First-principles data

- Sr2InS4 in P-1: DFT (r2SCAN) non-SOC r2SCAN band gap 2.00 eV